Calculated properties

compound; symmetry; functional; mean hole mass [mₑ]
Ba7S3F8; R-3m; r²SCAN+rVV10, without spin-orbit coupling, averaged at 300 K, over all directions; 5.35